compound; system; method; remark; segregation energy to the 4th atomic layer from the 9th, between the dimer rows (negative = energetically favored) [eV]
clean Si(001)-2×1, with its top layer of As; neutral S atom on Si's site, 2.36 nm² cell; r2SCAN+rVV10; "this method missed its lab check; may include the trapping of the dopant's carrier; the dopant has lost some of that site's bonds"; -0.02